Calculated properties

Formula	Symmetry	Method	Remark	Result
La3EuHf4O14	R-3m	r2SCAN meta-GGA	-	hole mass (in the ab plane) 5.5 m_e; hole mass (along c) 4.4 m_e
C11H15LaO10	P-1, #2	r2SCAN with spin–orbit coupling	-	valence spin splitting 0.00 meV; valence spin splitting coefficient α 0.00 eV Å; conduction spin splitting 0.00 meV; conduction spin splitting coefficient α 0.00 eV Å
NSn2Ti6	P-3m1, #164	r2SCAN meta-GGA	-	electrons per atom (filled shells, Ti 3d) 2.9; band centre from the Fermi level (filled shells, Ti 3d) -1.53 eV; electrons per atom (filled shells, Sn 5s) 1.4; band centre from the Fermi level (filled shells, Sn 5s) -8.37 eV; electrons per atom (filled shells, Sn 5p) 3.3; band centre from the Fermi level (filled shells, Sn 5p) -3.09 eV
CsEuAg2Te4	P4mm	r2SCAN+rVV10	-	mean Bader charge (Cs) 0.75 e; mean Bader charge (Ag) 0.10 e; mean Bader charge (Eu) 1.43 e; mean Bader charge (Te) -0.59 e
Sr2PtCmO6	P2_1/c, #14	r2SCAN meta-GGA	-	energy of formation -2.40 eV/atom
C4H10Cl2S2Zn	P2_1/c, #14	r2SCAN+rVV10	-	nearest neighbours (C–H) 1.09 Å; nearest neighbours (C–S) 1.80 Å; nearest neighbours (Zn–Cl) 2.21 Å
B3Ru2Sc	Cmcm, #63	r2SCAN meta-GGA	-	mean Bader charge (Sc) 1.63 e; mean Bader charge (Ru) -0.23 e; mean Bader charge (B) -0.39 e
TlPdRhF6	P312	r2SCAN meta-GGA	-	mean Bader basin volume (Tl) 31.7 Å³; mean Bader basin volume (Pd) 15.8 Å³; mean Bader basin volume (Rh) 12.1 Å³; mean Bader basin volume (F) 15.0 Å³
GaMoTa2	P4/mmm, #123	r2SCAN meta-GGA	-	interband ε2 (0.5 eV) 23; interband ε2 (0.75 eV) 38; interband ε2 (1 eV) 44; interband ε2 (1.25 eV) 35; interband ε2 (1.5 eV) 32; interband ε2 (2 eV) 27
GaLaRu	Pnma, #62	r2SCAN meta-GGA	-	colour CIELAB (L*) 77; colour CIELAB (a*) 1; colour CIELAB (b*) -1; colour CIELAB (C*) 1
B6Fe3Sm4	C2/m, #12	r2SCAN meta-GGA	metallic, and in good metals electrons carry most of the heat	bulk over shear modulus 2.17; longitudinal sound speed 4.56 km/s; transverse sound speed 2.44 km/s; mean sound speed 2.72 km/s; Debye temperature 333 K; minimum lattice thermal conductivity 0.89 W/(m K)
In5PdSc6	Cmmm, #65	r2SCAN meta-GGA	-	mean Bader basin volume (Sc) 13.2 Å³; mean Bader basin volume (Pd) 28.1 Å³; mean Bader basin volume (In) 30.2 Å³
BiO6PtSr2	C2/m, #12	r2SCAN meta-GGA	-	electron mass (along b) 8.4 m_e; electron mass (at 3° from the normal to the ab plane) 9.7 m_e; electron mass (at 3° from a) 26 m_e
LiNiPdO4	Imma	HSE06 hybrid DFT	-	theoretical least direct gap 2.34 eV
Rb3K2NpO6	C2/m	r2SCAN shifted to the HSE06 gap	-	refractive index at 589 nm (along a) 1.84; refractive index at 589 nm (along b) 1.84; refractive index at 589 nm (perpendicular to the ab plane) 1.86
LaO24W8	I4/mmm, #139	r2SCAN+U	-	electrons per atom (filled shells, La 5d) 1.1; band centre from the Fermi level (filled shells, La 5d) -5.37 eV; electrons per atom (filled shells, La 4f) 0.2; band centre from the Fermi level (filled shells, La 4f) -4.05 eV; electrons per atom (filled shells, W 5d) 3.1; band centre from the Fermi level (filled shells, W 5d) -6.30 eV